DFT results

[hybrid DFT (HSE06)] O vacancy with added H and F near the interface of nitrided SiO2 on the polar faces of 4H-SiC, 0.9 Å into the amorphous SiO2 from interface 1, the Si face, (0001), of 4H-SiC against nitrided SiO2 (remark: one site in one model; shallow levels aren't counted): thermodynamically stable charge state with EF at the 4H-SiC valence band maximum = 2 e, stable charge state at the CBM of 4H-SiC = 0.00 e